Compound, Symmetry, System, Functional, Calculated band gap [eV]
trigonal YSc3In2N6, P3m1, -, PBEsol+SOC, 0.44
tetragonal TiPt6Pd, P4/mmm, "+2% biaxial strain in the (001) plane, other dimensions held", hybrid DFT (HSE06), 0.00